First-principles data

| Compound | Case | Method | Remark | Result |
|---|---|---|---|---|
| Cl-covered Ag(100) at a coverage of 9.0 Cl atoms/nm², starting from the clean surface | reaction 1/2 Cl2(g) → Cl(surface), 1.33 nm² cell | rev-vdW-DF2//r2SCAN+rVV10 | r2SCAN+rVV10 missed its lab check; a rebuilt layer, which a real surface needn't reach | mean ΔE$_{rxn}$ from zero up to this coverage -1.45 eV; coverage-averaged reaction energy, 6.0 nm⁻² → this coverage -0.81 eV |
| melt-quenched amorphous InGaZnO$_{4}$ (quench rate 3 K/ps) | O atom (neighbours Ga at 1.78 Å (which has 4 O), Zn at 2.02 Å (4 O), In at 2.18 Å (5 O); 2.22 Å from the defect) at an O vacancy (charge +2; the missing O was bonded to 2 In and 1 Ga; nearest metals In at 2.5 Å, In at 2.6 Å, Ga at 2.6 Å, Ga at 3.2 Å and Zn at 3.2 Å) | r2SCAN ΔSCF | not checked against measurements; a learned potential made the glass; without the cell's charged background, about 0.2 eV higher per unit of positive charge | O 1s core-level binding energy shift relative to the O average in the defect-free film -0.37 eV |
| α-cristobalite SiO$_{2}$(101) at a single-silanol coverage of 4.9 groups/nm² | etch step (*O)2Si(OH)2 + H2O(g) + NH3(g) → (*O)Si(OH)3 + *OH + NH3(g) (H2O breaking the Si-O back bond, with NH3 as the proton's relay; once the site has reacted with 1 H2O), 1.63 nm² cell | r2SCAN+rVV10 | - | calculated thin-slab bandgap (before the etch step, surface states included) 6.59 eV; calculated electronic gap of the thin product slab (surface states included, no gas-phase products present) 6.18 eV |
| decomposition of surface-bound MoO(OH)I$_{2}$ to surface-bound MoO$_{2}$I$_{2}$ and hydrogen adatom on Mo(321) | - | RPBE//rev-vdW-DF2 | a bond is so stretched that an adsorbate may be little more than its pieces; the barrier may be far too high, as the path may not begin at the reactant's lowest pose | activation energy from the adsorbed reactant 0.95 eV |